{"formula": "PtCuGaAl", "sg": "F-43m", "xc": "DFT-LDA", "electronic density of states near the Fermi level (within about 0.2 eV) [states/eV per atom]": 0.239, "mean Fermi velocity ⟨vF⟩ [10⁵ m/s]": 10.73}
{"formula": "A-type Pu2O3", "case": "uniaxial strain ∥ [11-20]: +3.6%", "xc": "MACE-MPA-0 (machine-learned potential)", "strain energy Es [meV atom⁻¹]": 4.789, "σ (uniaxial, tension positive) [GPa]": 2.937}
{"formula": "SrMnIn3", "sg": "Pm-3m", "case": "uniaxial strain ∥ [001]: +1%", "xc": "DFT-LDA", "magnetic moment per atom [Bohr magnetons per atom]": 0.00}
{"formula": "ScCd3AlO6", "sg": "R3m", "xc": "GGA-PBEsol", "volume [Å³ per atom]": 13.3}